Calculated properties

When a Ru$_{2}$Co(0001) slab in P$\bar{3}$m1, No. 164 (thickness t = 18.9 Å) is calculated with optB88-vdW, the N(E) within ~0.2 eV of E$_{F}$ is 1.508 states/eV per atom, the spin polarization P close to the Fermi level is -2.60 % and the maximum spin magnetic moment on a single atom is 0.846 μ_B. We ran DFT-PBEsol on a Zr$_{4}$NiCu(1 0 0) slab in I422, No. 97 (thickness t = 9.8 Å) (remark: doubtful: the average over energy may be far from the value at the Fermi level itself, and can even change the other way) and found that its N(E) within ~0.2 eV of E$_{F}$ is 1.121 states/eV per atom. When cubic perovskite rubidium calcium hydride is calculated with DFT (LDA), the theoretical largest spacing between adjacent energy levels near the Fermi level is 2.910 eV and the theoretical electronic gap between occupied and empty levels is 2.910 eV. We ran mBEEF on a neutral Rh-on-Al antisite (site 4 of 4) in Rh2Ni5Al7 in P2/m (28-atom cell, from the pure elements) (remark: doubtful: it includes the strain energy of another functional's geometry) and found that its defect formation enthalpy ΔH$_{f}$ is 2.3 eV. We ran DFT-r2SCAN on Nb-site Ca (CaNb) in CuAu-type NbIr (site fraction 1/16) and found that its a-axis length is 2.887 Å, its unit-cell parameter c is 3.847 Å, its mean dopant–neighbour distance over the 12 closest atoms is 2.914 Å and its change in average atomic volume is 1.182 %. We ran DFT-r2SCAN on an Ag$_{4}$ZnIn$_{2}$(1 0 0) slab in C2/m, No. 12 (thickness t = 11.6 Å) and found that its average nearest-neighbour interatomic distance is 2.745 Å, its separation of the film's two opposite outermost atomic planes is 10.14 Å and its shortest interatomic distance is 2.618 Å. We ran HISS on Sb-site Bi (BiSb) (6-fold site) in LaSb$_{5}$O$_{12}$ in R$\bar{3}$m, No. 166 (site fraction 1/10) and found that its theoretical largest spacing between adjacent energy levels near the Fermi level is 3.868 eV and its theoretical electronic gap between occupied and empty levels is 3.868 eV. When Mo-site W (WMo) in TiMoC in I4$_{1}$md, No. 109 (site fraction 1/10) is calculated with optB86b-vdW, the N(E) within ~0.4 eV of E$_{F}$ is 0.662 states/eV per atom. When Ir$_{7}$Ga in Fm$\bar{3}$m, No. 225 is calculated with optB88-vdW, the N(E) within ~0.4 eV of E$_{F}$ is 0.840 states/eV per atom. When Co-site Ru (RuCo) (site 2 of 4) in Sc$_{3}$Co$_{8}$Cu in Cm, No. 8 (site fraction 1/24) is calculated with DFT-HSE06, the N(E) within ~0.4 eV of E$_{F}$ is 0.309 states/eV per atom, the spin polarization P close to the Fermi level is 8.63 %, the net spin magnetization integrated over the cell is 35.37 μ_B and the maximum spin magnetic moment on a single atom is 2.064 μ_B. We ran PBEsol0 on LiAl$_{5}$S$_{4}$Se$_{4}$ in P$\bar{4}$2m, No. 111 and found that its theoretical VBM–CBM gap is 4.1 eV. When AuCu3 in Pmmm is calculated with DFT-HSE06, the N(E) within ~0.4 eV of E$_{F}$ is 0.233 states/eV per atom. When N substituting for O (site 5 of 8) in Hf2SnGeO8 in Pm (1 in 16) is calculated with DFT-r2SCAN, the substitution energy is 5.4 eV. We ran PBE0 on a neutral O-site vacancy (VO) in Ra$_{2}$IrNiO$_{6}$ in Fm$\bar{3}$m, No. 225 (30-site supercell) (remark: doubtful) and found that its theoretical largest spacing between adjacent energy levels near the Fermi level is 0.827 eV and its theoretical electronic gap between occupied and empty levels is 0.827 eV. We ran DFT-PBEsol on Ge substituting for Ga (6-fold site) in Ni6Ga8Al in R-3 (1 in 16) and found that its substitution energy is 0.3 eV. When Te substituting for As (site 3 of 3) in Al2PAs in Pmm2 (1 in 6) is calculated with DFT-HSE06, the theoretical largest spacing between adjacent energy levels near the Fermi level is 1.434 eV and the theoretical electronic gap between occupied and empty levels is 0.000 eV. When NaSbS2 in C2/m is calculated with DFT-PBEsol, the CBM effective mass is 0.23 m0. We ran r²SCAN-L on a neutral Se-on-Y antisite (next to 3 S and 3 Se) in Y6Se2S3 in P-1 (33-atom cell) and found that its N(E) within ~0.4 eV of E$_{F}$ is 0.577 states/eV per atom. We ran DFT-HSE06 on CaMgAl$_{4}$ in F$\bar{4}$3m, No. 216 and found that its formation enthalpy is -0.2 eV atom⁻¹. We ran HISS on As-site Sb (SbAs) in BaCuAs in I4$_{1}$md, No. 109 (site fraction 1/10) and found that its theoretical largest spacing between adjacent energy levels near the Fermi level is 0.981 eV and its theoretical electronic gap between occupied and empty levels is 0.981 eV. We ran r²SCAN+SOC on a 2D form of In$_{2}$TeS in R3m, No. 160 (3-layer) (remark: doubtful) and found that its EA is 5.3 eV. When HfTi$_{3}$C$_{2}$N$_{2}$ in P4mm, No. 99 is calculated with PBEsol+DMFT, the long-time d-shell moment in the paramagnet (maximum over sites) is 0.102 μ_B and the largest instantaneous d-shell magnetic moment is 1.491 μ_B. When AlIn$_{4}$NAs$_{3}$Sb in Cm, No. 8 is calculated with DFT-r2SCAN, the mean Al NN distance is 2.191 Å and the mean In NN distance is 2.408 Å. We ran DFT-HSE06 on a neutral Nb-site vacancy (VNb) (site 2 of 6) in Nb$_{14}$WPt in Cmmm, No. 65 (32-atom cell, chemical potentials of the pure elements) (remark: doubtful: it includes the strain energy of another functional's geometry) and found that its defect formation enthalpy ΔH$_{f}$ is 3.2 eV. When Gd substituting for In (site 2 of 2) in bixbyite In2O3 in Ia-3 (1 in 16) is calculated with PBEsol+SOC, the theoretical largest spacing between adjacent energy levels near the Fermi level is 1.052 eV and the theoretical electronic gap between occupied and empty levels is 1.052 eV. In the lab, undoped In2O3 (Ia-3) shows a band gap of 2.8 eV (indirect). We ran PET-OMat-S (machine-learned potential) on the (010) surface of LiCrGe2O6 in C2/c (8.5 Å film) and found that its surface energy per unit area is 1.5 J/m². We ran revTPSS on a Mg$_{2}$ZnO$_{3}$(1 1 0) slab in Cmc2$_{1}$, No. 36 (thickness t = 9.8 Å) and found that its theoretical lowest direct band-gap energy E$_{dir}$ is 2.621 eV. When Li substituting for Ag in Sc4AgCu2Ga in R-3m (1 in 4) is calculated with DFT-r2SCAN, the substitution energy is 0.8 eV. We ran vdW-DF-cx on La3Al2Ge4 in C2/m (remark: doubtful: it includes the strain energy of another functional's geometry) and found that its formation enthalpy is -0.7 eV atom⁻¹. We ran SevenNet-0 (machine-learned potential) on Hf2Zr2Se3STe4 in Cm (remark: doubtful: it includes the strain energy of another functional's geometry) and found that its formation enthalpy is -1.1 eV atom⁻¹. We ran TM on Ta7BiGa4C4 in P-6m2 (middle pair) (remark: doubtful: it includes the strain energy of another functional's geometry) and found that its pair interaction energy (negative = attractive) is -0.633 eV. We ran DFT-r2SCAN on ScW$_{2}$Fe$_{9}$ in R$\bar{3}$m, No. 166 and found that its N(E) within ~0.4 eV of E$_{F}$ is 0.645 states/eV per atom, its spin polarization P close to the Fermi level is 6.33 % and its maximum spin magnetic moment on a single atom is 2.639 μ_B.